{"compound": "the gas-phase reaction GaCl2Br → GaClBr + Cl", "method": "PBE0-D3(BJ)", "remark": "not checked against measurements", "bond strength as the dissociation enthalpy at T = 298 K [kJ mol⁻¹]": 391.0, "entropy change of the reaction at 298 K and 1 bar [J/(mol K)]": 140}
{"compound": "gas-phase reaction GeH3(NHtBu) → GeH3 + NHtBu", "method": "ωB97M-V//PBE0-D3(BJ) in PySCF", "remark": "not checked against measurements", "bond strength as the dissociation enthalpy at T = 298 K [kJ mol⁻¹]": 328.0}
{"compound": "gas-phase reaction ScCp2Me → ScCp2 + Me", "method": "ωB97M-V//PBE0-D3(BJ)", "remark": "not checked against measurements", "bond strength as the dissociation enthalpy at T = 298 K [kJ mol⁻¹]": 256.7, "Gibbs energy change on reaction at 298 K and 1 bar [kJ mol⁻¹]": 208, "Gibbs energy change on reaction at 500 K and 1 bar [kJ mol⁻¹]": 176, "Gibbs energy change on reaction at 700 K and 1 bar [kJ mol⁻¹]": 144}
{"compound": "gas-phase reaction Ag(guan) → Ag + guan", "system": "guan: N,N'-diisopropyl-2-dimethylamidoguanidinato", "method": "ωB97M(2)//PBE0-D3(BJ)", "remark": "not checked against measurements", "bond strength as the dissociation enthalpy at T = 298 K [kJ mol⁻¹]": 199.9}
{"compound": "gas-phase reaction AlBr3(py) → AlBr3 + pyridine", "system": "py: pyridine", "method": "PBE0-D3(BJ)", "remark": "this method missed its lab check", "bond strength as the dissociation enthalpy at T = 298 K [kJ mol⁻¹]": 167.1, "entropy change of the reaction at 298 K and 1 bar [J/(mol K)]": 160}
{"compound": "gas-phase reaction La(OtBu)3 → La(OtBu)2 + OtBu", "method": "ωB97M-V//PBE0-D3(BJ)", "remark": "not checked against measurements", "bond strength as the dissociation enthalpy at T = 298 K [kJ mol⁻¹]": 460.4, "Gibbs energy change on reaction at 298 K and 1 bar [kJ mol⁻¹]": 405, "Gibbs energy change on reaction at 500 K and 1 bar [kJ mol⁻¹]": 364, "Gibbs energy change on reaction at 700 K and 1 bar [kJ mol⁻¹]": 323}
{"compound": "the gas-phase reaction In(OH)3 → In(OH)2 + OH", "method": "ωB97M(2)//PBE0-D3(BJ)", "remark": "not checked against measurements", "bond strength as the dissociation enthalpy at T = 298 K [kJ mol⁻¹]": 350.6}
{"compound": "the gas-phase reaction Rh(iPr-amd)(cod) → Rh(cod) + iPr-amd", "system": "cod: 1,5-cyclooctadiene, iPr-amd: N,N'-diisopropylacetamidinato", "method": "r²SCAN-D4//PBE0-D3(BJ)", "remark": "not checked against measurements", "bond strength as the dissociation enthalpy at T = 298 K [kJ mol⁻¹]": 370.5}
{"compound": "gas-phase reaction SbMe2Cl → SbMe2 + Cl", "method": "PBE0-D3(BJ)", "bond strength as the dissociation enthalpy at T = 298 K [kJ mol⁻¹]": 347.1, "entropy change of the reaction at 298 K and 1 bar [J/(mol K)]": 128}
{"compound": "gas-phase reaction PH2(NEtMe) → PH2 + NEtMe", "method": "r²SCAN-D4//PBE0-D3(BJ)", "remark": "not checked against measurements", "bond strength as the dissociation enthalpy at T = 298 K [kJ mol⁻¹]": 244.0}
{"compound": "gas-phase reaction TeMe(CF3) → TeMe + CF3", "method": "r²SCAN-D4//PBE0-D3(BJ)", "remark": "spin-orbit coupling is treated only roughly", "bond strength as the dissociation enthalpy at T = 298 K [kJ mol⁻¹]": 202.9}
{"compound": "gas-phase reaction GeMe3(SH) → GeMe3 + SH", "method": "ωB97M-V//PBE0-D3(BJ)", "remark": "not checked against measurements", "bond strength as the dissociation enthalpy at T = 298 K [kJ mol⁻¹]": 348.4, "Gibbs energy change on reaction at 298 K and 1 bar [kJ mol⁻¹]": 305, "Gibbs energy change on reaction at 500 K and 1 bar [kJ mol⁻¹]": 275, "Gibbs energy change on reaction at 700 K and 1 bar [kJ mol⁻¹]": 246}
{"compound": "gas-phase reaction Zn(CH2Ph)Cl → ZnCl + CH2Ph", "method": "PBE0-D3(BJ)", "remark": "the same calculation in ωB97M-V missed its lab check", "bond strength as the dissociation enthalpy at T = 298 K [kJ mol⁻¹]": 242.6, "entropy change of the reaction at 298 K and 1 bar [J/(mol K)]": 158}
{"compound": "gas-phase reaction RhCp(C2H4)2 → Rh(C2H4)2 + Cp", "method": "ωB97M(2)//PBE0-D3(BJ)", "remark": "not checked against measurements; far from the other functionals", "bond strength as the dissociation enthalpy at T = 298 K [kJ mol⁻¹]": 386.3}
{"compound": "gas-phase reaction Zn(SiCl3)Cl → ZnCl + SiCl3", "method": "CCSD(T)//PBE0-D3(BJ)", "bond strength as the dissociation enthalpy at T = 298 K [kJ mol⁻¹]": 305.9}
{"compound": "gas-phase reaction Ge(mmp)2 → Ge(mmp) + mmp", "system": "mmp: 1-methoxy-2-methyl-2-propoxo", "method": "CCSD(T)//PBE0-D3(BJ)", "remark": "not checked against measurements", "bond strength as the dissociation enthalpy at T = 298 K [kJ mol⁻¹]": 413.3}
{"compound": "gas-phase reaction InMe3 → InMe2 + Me", "method": "CCSD(T)//PBE0-D3(BJ)", "remark": "not checked against measurements", "bond strength as the dissociation enthalpy at T = 298 K [kJ mol⁻¹]": 265.6}
{"compound": "gas-phase reaction Zr(NMe2)3(dmp) → Zr(NMe2)3 + dmp", "system": "dmp: 3-dimethylaminopropyl", "method": "ωB97M-V//PBE0-D3(BJ)", "remark": "not checked against measurements", "bond strength as the dissociation enthalpy at T = 298 K [kJ mol⁻¹]": 346.6, "Gibbs energy change on reaction at 298 K and 1 bar [kJ mol⁻¹]": 279, "Gibbs energy change on reaction at 500 K and 1 bar [kJ mol⁻¹]": 232, "Gibbs energy change on reaction at 700 K and 1 bar [kJ mol⁻¹]": 186}
{"compound": "gas-phase reaction ZnMe(OAc) → ZnMe + OAc", "method": "r²SCAN-D4//PBE0-D3(BJ)", "remark": "not checked against measurements", "bond strength as the dissociation enthalpy at T = 298 K [kJ mol⁻¹]": 406.9}
{"compound": "gas-phase reaction GeF2(OH)2 → GeF2(OH) + OH", "method": "PBE0-D3(BJ)", "remark": "not checked against measurements", "bond strength as the dissociation enthalpy at T = 298 K [kJ mol⁻¹]": 418.9, "entropy change of the reaction at 298 K and 1 bar [J/(mol K)]": 163}
{"compound": "gas-phase reaction FeCp2 → FeCp + Cp", "method": "ωB97M-V//PBE0-D3(BJ)", "remark": "not checked against measurements; unsure, as CCSD(T) disagrees; a ground state's spin is unsure", "bond strength as the dissociation enthalpy at T = 298 K [kJ mol⁻¹]": 418.6, "Gibbs energy change on reaction at 298 K and 1 bar [kJ mol⁻¹]": 342, "Gibbs energy change on reaction at 500 K and 1 bar [kJ mol⁻¹]": 290, "Gibbs energy change on reaction at 700 K and 1 bar [kJ mol⁻¹]": 240}
{"compound": "gas-phase reaction TiCl3(OiPr) → TiCl3 + OiPr", "method": "ωB97M(2)//PBE0-D3(BJ)", "remark": "not checked against measurements", "bond strength as the dissociation enthalpy at T = 298 K [kJ mol⁻¹]": 417.3}
{"compound": "gas-phase reaction Ga(vinyl)Cl2 → GaCl2 + vinyl", "method": "CCSD(T)//PBE0-D3(BJ)", "remark": "not checked against measurements", "bond strength as the dissociation enthalpy at T = 298 K [kJ mol⁻¹]": 353.5}
{"compound": "the gas-phase reaction Bi(SH)3 → Bi(SH)2 + SH", "method": "r²SCAN-D4//PBE0-D3(BJ)", "remark": "not checked against measurements", "bond strength as the dissociation enthalpy at T = 298 K [kJ mol⁻¹]": 222.1}